GLLB-SC run on ZnGaF5 (Immm), -1.5% uniaxial strain along [100] finished: calculated band gap = 7.39 eV
hybrid DFT (HSE06) run on O8SbTi3Zn2 (R-3m, #166) finished: calculated band gap = 0.00 eV